Task: estimate the r2SCAN result for BaMgAl3 (I-4m2, No. 119) (+2% uniaxial strain along [100]).
Answer: mean atomic volume 25.5 Å³/atom

Q: What does OFR2 give for CaIn2Ga2 (P-3m1, No. 164)?
A: The mean atomic volume is 24.6 Å³/atom.

Task: estimate the r2SCAN+SOC result for Ir2PdZn4 (I4/mmm, No. 139).
Answer: mean atomic volume 15.0 Å³/atom

Q: What does PBEsol give for CoZn3 (I4/mmm, No. 139)?
A: The mean atomic volume is 12.3 Å³/atom.

Task: estimate the PET-OMat-S (machine-learned potential) result for WCoAl5 (P4/mmm, No. 123).
Answer: mean atomic volume 15.0 Å³/atom

Task: estimate the r2SCAN result for SrCaMg4Zn2Sn2 (Amm2, No. 38).
Answer: mean atomic volume 25.1 Å³/atom

Task: estimate the Stillinger-Weber (force field) result for Zn3HgSSe2Te (Pmm2).
Answer: mean atomic volume 24.8 Å³/atom

Q: What does r2SCAN+SOC give for Ta5NbN6 (I4/mmm, No. 139)?
A: The mean atomic volume is 12.6 Å³/atom.